Computed values

| Compound | Symmetry | Case | Method | Remark | Result |
|---|---|---|---|---|---|
| Bi$_{2}$AuMg$_{4}$Sb$_{3}$ | Pm | +1.2% [100] uniaxial strain | DFT (PBE) | - | E(ε) − E(0) 0.386 meV per atom; σ (uniaxial, tension positive) 0.319 GPa |
| BiGaCu$_{6}$ | P$\bar{6}$m2 | under biaxial strain of -0.5% in the (0001) plane | DFT (PBE) | doubtful | E(ε) − E(0) 0.402 meV per atom |
| Ni$_{3}$CoGe$_{2}$Si$_{2}$ | Pmm2 | -1.2% [010] uniaxial strain | DFT (r2SCAN) | doubtful: the k-mesh, or the interpolation on it, may be too coarse | E(ε) − E(0) 0.143 meV per atom |
| WMoS4 | - | sheet, +1.5% uniaxial strain in its plane, at right angles to a shortest lattice vector | Stillinger-Weber (force field) | - | E(ε) − E(0) 2.134 meV per atom; uniaxial membrane stress (negative in compression) 1.607 N/m |
| WMoSi4 | P2 | +1.5% uniaxial strain along [100] | DFT (PBEsol) | - | E(ε) − E(0) 3.510 meV per atom; σ (uniaxial, tension positive) 5.656 GPa |
| β-germanium nitride | - | +2% equibiaxial strain in (0001), other strain components zero | PET-OMat-S (machine-learned potential) | - | E(ε) − E(0) 12.82 meV per atom; average in-plane stress (tensile positive) 7.749 GPa |
| GeSi$_{2}$ | Cm | under biaxial strain of -0.75% in the (001) plane | Tersoff (force field) | - | E(ε) − E(0) 1.164 meV per atom; average in-plane stress (tensile positive) -1.193 GPa |
| InGaZnO4 | R3m | +1% biaxial strain in the (0001) plane | PET-MAD-S 1.6 (machine-learned potential) | - | E(ε) − E(0) 1.929 meV per atom; average in-plane stress (tensile positive) 2.625 GPa |
| Au3In2 | P-3m1 | -1% biaxial strain in the (0001) plane | DFT (PBE) | doubtful | E(ε) − E(0) 2.045 meV per atom |
| AlGa$_{3}$As$_{4}$ | Cm | under biaxial strain of +1% in the (001) plane | MACE-MPA-0 (machine-learned potential) | - | E(ε) − E(0) 1.581 meV per atom; average in-plane stress (tensile positive) 1.057 GPa |
| ZnMgO$_{2}$ | P$\bar{6}$m2 | under biaxial strain of -1.5% in the (10$\bar{1}$0) plane | PET-OMAD-S (machine-learned potential) | - | E(ε) − E(0) 2.635 meV per atom; average in-plane stress (tensile positive) -2.531 GPa |
| α-molybdenum disilicide | I4/mmm | under biaxial strain of +2% in the (110) plane | CHGNet 0.3.0 (machine-learned potential) | - | E(ε) − E(0) 7.119 meV per atom; average in-plane stress (tensile positive) 3.696 GPa |
| Mo3Mn3IrPt | Pm | +3% biaxial strain in the (001) plane | PET-OMat-S (machine-learned potential) | - | E(ε) − E(0) 21.49 meV per atom; average in-plane stress (tensile positive) 7.097 GPa |
| Mo$_{3}$TaS$_{6}$Se$_{2}$ | Imm2 | uniaxial [100] strain of +2%, laterally clamped | PBE+D3(BJ) | - | E(ε) − E(0) 4.547 meV per atom; σ (uniaxial, tension positive) 3.914 GPa |
| Al$_{2}$In$_{4}$P$_{3}$Sb$_{3}$ | P3m1 | +1.5% [0001] uniaxial strain | DFT (PBEsol) | - | E(ε) − E(0) 1.788 meV per atom; σ (uniaxial, tension positive) 1.378 GPa |
| Co2PdPtCu4 | P4mm | -0.75% biaxial strain in the (001) plane | EAM (force field) | - | E(ε) − E(0) 0.469 meV per atom; average in-plane stress (tensile positive) -0.818 GPa |